1. bare (0001) surface of α-Al₂O₃, Al atom (in CH3Al; bonded to C, and to 3 O of the surface) of reacted AlHMe2 (split into CH3Al (on O), H (on Al) and CH3 (on Al)), coverage 0.73 per nm²: HSE06 ΔSCF on r2SCAN+rVV10 geometries (remark: its lab check passed, but had no case like this; its calibration, in a metal, may not carry over; other products may be lower) core-level Al 2p3/2 binding energy (from the vacuum level of the adsorbate-free surface, calibrated to one measured line) 78.81 eV